Computed values

Q: What does r2SCAN + spin-orbit coupling give for C12H8B2Br2O2 in P21/c?
A: The Eg (r2SCAN+SOC) is 2.76 eV.

Task: estimate the r2SCAN + spin-orbit coupling result for Tl5LaS4 in C2/m.
Answer: Eg (r2SCAN+SOC) 0.69 eV